At the ωB97M-V//ωB97X-D3(BJ) level, gaseous Cr(CO)4(PH3) (name: tetracarbonyl(phosphine)chromium) shows a weight of Cr-centered 3d orbitals in the vertical-ionization hole orbital of 74 %, a weight of O-centered 2p orbitals in the vertical-ionization hole orbital of 13 %, a weight of C-centered 2p orbitals in the vertical-ionization hole orbital of 8 % and an RMS radius of the orbital vacated by vertical ionization of 1.6 Å.